Task: estimate the DFT (PBEsol) result for Ga substituting for Sn in Ni3Sn (P63/mmc) (1 in 6).
Answer: electronic density of states near the Fermi level (within about 0.4 eV) 0.881 states/eV per atom

Q: What does PET-OMAD-S (machine-learned potential) give for neutral antisite carbon on the gold sublattice in Ta4AuC2P (P-6m2, no. 187) (32-atom cell, from the pure elements)?
A: The energy of formation is 3.66 eV.

Q: What does DFT (PBEsol) give for Y2FeAl6 intermetallic (Fm-3m, no. 225) (remark: doubtful)?
A: The electronic density of states near the Fermi level (within about 0.4 eV) is 0.551 states/eV per atom, the spin polarization P close to the Fermi level is -10.92 %, the highest spin moment of any atom is 0.369 μ_B and the orbital magnetic moment of the most magnetic element is 0.018 μ_B.

Q: What does PET-OMat-S (machine-learned potential) give for the neutral aluminum self-interstitial in hafnium chromium aluminum carbide HfCrAlC (P-6m2, no. 187) (32-atom cell, from the pure elements)?
A: The energy of formation is 1.47 eV.

Task: estimate the r2SCAN meta-GGA result for the (10-10) face of potassium silver vanadium chloride K2AgVCl6 (P-3m1, no. 164) (5.9 Å film).
Answer: highest spin moment of any atom 1.844 μ_B

Q: What does HSE06 hybrid DFT give for In4GaAsSb4(010) (Imm2, no. 44) (9.0 Å film)?
A: The calculated direct band gap is 1.061 eV.

Task: estimate the DFT (PBEsol) result for the (10-10) face of Pt2PdSn6 intermetallic (P-3m1, no. 164) (3.9 Å film).
Answer: mean NN distance 2.669 Å, separation of the film's two opposite outermost atomic planes 3.048 Å and minimum nearest-neighbour distance 2.635 Å

Task: estimate the HLE16 result for GaAl5P3Sb3 (Pmm2, no. 25).
Answer: calculated largest E_g near the Fermi energy 1.165 eV and calculated E_gap (HOMO-LUMO) 1.165 eV

Task: estimate the r2SCAN meta-GGA result for Co4Ga3Sn intermetallic (R-3m, no. 166).
Answer: electronic density of states near the Fermi level (within about 0.4 eV) 0.412 states/eV per atom, spin polarization P close to the Fermi level 8.07 % and highest spin moment of any atom 0.837 μ_B

Q: What does HSE06 hybrid DFT give for the (0001) face of Mg2RuIn intermetallic (P63/mmc, no. 194) (4.2 Å film) (remark: doubtful)?
A: The electronic density of states near the Fermi level (within about 0.2 eV) is 0.638 states/eV per atom.

Q: What does r2SCAN+D3(BJ)-ATM give for the neutral palladium self-interstitial in BaPt4Pd8 intermetallic (C2/m, no. 12) (26-atom cell)?
A: The electronic density of states near the Fermi level (within about 0.4 eV) is 1.017 states/eV per atom.

Q: What does rVV10 give for a sheet of InGaSe3 (P21/m) (2 layers)?
A: The mean NN distance is 2.516 Å, the out-of-plane distance between the outermost atoms is 7.910 Å and the mean layer spacing is 4.920 Å.